First-principles data

With the study of a defect (r²SCAN+rVV10, along one configuration coordinate), we obtain for Zn on Si's site in Ag2SiSe3 in Cmc21 a defect's Huang-Rhys factor of 189.7.